1. monoclinic hafnium dioxide, substitutional C impurity at the O site paired with a substitutional C impurity at the O site, charge -1, spin 1/2, on the O site with 4 Hf at a mean 2.20 Å and the O site with 3 Hf at a mean 2.08 Å, about C1 symmetry, nucleus: Hf with 6 O at 2.10 to 2.20 Å and 1 C at 2.35 Å, 2.93 Å from the atom with the most spin: DD-PBE0 on HSE06 geometries (remark: hardly checked against measurements for such a metal; the orbital term is left out, and may be large; the isotropic part lacks core polarization) ¹⁷⁷Hf Fermi contact hyperfine interaction 76.2 MHz, axial hyperfine constant b of hafnium-177 with A∥ = a + 2b 6.09 MHz